crystal  space group  system  functional  result
NbSn2S6 (niobium tin sulfide)  P-3m1  -  rVV10  a-axis lattice constant 3.635 angstrom; lattice parameter c 17.58 angstrom; density 4.313 g/cm^3; average nearest-neighbor distance 2.580 angstrom; shortest Nb nearest-neighbour distance 2.550 angstrom; maximum distance from Nb to its first-shell neighbors 2.550 angstrom
FeCl2 (iron chloride)  -  two-dimensional structure  HSE06 hybrid DFT  magnetic moment per atom 1.33 μ_B/atom